monoclinic TiSbO₂ [C2/c] (no spin) was studied in r2SCAN+U+rVV10, where its atomic volume equals 16 Å³ per atom.

trigonal InGeSb [P3m1] was studied in r2SCAN+rVV10, where its heat of formation equals 0.0 eV atom⁻¹.

rhombohedral Mo₄Ti₃C₅ [R-3m] was studied in r2SCAN meta-GGA, where its net magnetization equals 0.0 μ_B/atom.

Within r2SCAN meta-GGA, orthorhombic Ti₇Si₃ [Cmme] is found to have a heat of formation of -0.6 eV atom⁻¹.

Within r2SCAN+rVV10, AlSnTaO6 [P321] is found to have an atomic volume of 11 Å³ per atom.

tetragonal Mo₂La₂O₇ [I4₁/a] was studied in r2SCAN+U, where its shear modulus of elasticity equals 81 GPa and its Young modulus equals 211 GPa.

Within r2SCAN+U, tetragonal MoFeF₆ [P4₁22] is found to have a heat of formation of -2.7 eV atom⁻¹.

Within r2SCAN+DMFT at 600 K with a fixed double counting, paramagnetic, hexagonal CrAcGe₃ [P6₃/mmc] (double counting: fixed, bands: r2scan, kelvin: 600) is found to have a theoretical paramagnetic-phase band gap from dynamical mean-field theory of 0.0 eV, a DMFT long-time local moment along one axis in the paramagnetic state, maximum over sites of 2.51 μB and a maximum DMFT instantaneous local moment √⟨m_z²⟩ of 3.05 μB.

Within r2SCAN+rVV10, triclinic In₃BiTe₆ [P1] is found to have a net magnetization of 0.0 μ_B/atom.

Within r2SCAN+rVV10, orthorhombic Sn₂PbHg₃Na₂K₄ [Cmcm] is found to have an atomic volume of 33 Å³ per atom.

triclinic Al₄CoBi₇O₁₈ [P1] was studied in r2SCAN+rVV10, where its atomic volume equals 13 Å³ per atom.

Within r2SCAN meta-GGA, Cu4MoO5 [P42nm] is found to have a theoretical Eg of 0.8 eV.

orthorhombic Al₂Zn₂PN₅ [Pmmn] was studied in r2SCAN+rVV10, where its mass per unit volume equals 4.67 g/cm³, its energy relative to competing phases equals 265 meV per atom and its E_coh equals 4.61 eV atom⁻¹.

Within r2SCAN meta-GGA, the (10-1) surface of W2Al4Si [C2/m] is found to have a work function Φ of 3.8 eV.

tetragonal SnZn₃Se₅ [P-42₁m] was studied in r2SCAN+rVV10, where its heat of formation equals -0.7 eV atom⁻¹.

rhombohedral Cr₃TiB₈ [R3m] (no spin) was studied in r2SCAN meta-GGA, where its atomic volume equals 8 Å³ per atom.

tetragonal FeMnSi₄ [P4/mmm] was studied in r2SCAN meta-GGA, where its theoretical Eg equals 0.0 eV.

orthorhombic IrSc₂SrO₆ [Pnma] was studied in r2SCAN meta-GGA, where its theoretical smallest direct gap equals 0.46 eV.

Co2O(PO4) [C2/c] was studied in r2SCAN+U, where its largest site-resolved magnetic moment equals 2.93 μB, its Js equals 0.00 T and its energy by which FM order is favored over the best competing order equals -116 meV per magnetic atom.

triclinic Ru₁₀Sr₁₁O₃₃ [P-1] was studied in r2SCAN meta-GGA, where its energy gain of the lowest magnetic state found (collinear or noncollinear) over the trial's own order equals 0.0 meV per magnetic atom, its energy lowering due to spin noncollinearity with the structure frozen equals 0.0 meV per magnetic atom, its stabilisation energy of non-collinear magnetic order with respect to the lowest-energy collinear order equals 0.0 meV per magnetic atom, its noncoplanar stabilization energy relative to the most stable coplanar or collinear spin configuration equals 0.0 meV per magnetic atom, its energy of the FM state above the lowest magnetic order (collinear or noncollinear) equals 5 meV per magnetic atom and its magnetisation μ₀M with spins free to rotate equals 0.00 T.

tetragonal ScMn₂BiSrO₃ [I4mm] was studied in r2SCAN meta-GGA, where its bulk modulus B0 equals 81 GPa.

GaHf2O4 [P21/c] was studied in r2SCAN meta-GGA, where its mass per unit volume equals 9.14 g/cm³, its energy relative to competing phases equals 107 meV per atom, its E_coh equals 7.00 eV atom⁻¹ and its electronic DOS g(EF) equals 0.04 per eV per atom.

Within r2SCAN+rVV10, monoclinic Sn₂AuSiAs₃ [Pc] is found to have a mass per unit volume of 7.05 g/cm³, an energy relative to competing phases of 43 meV per atom, an E_coh of 3.61 eV atom⁻¹ and an electronic DOS g(EF) of 0.24 per eV per atom.

Within r2SCAN, with HSE06's ε∞, monoclinic Ag₅H₂F₁₂ [C2/m] is found to have a highest Γ-point phonon frequency including LO–TO splitting of 2285 cm⁻¹.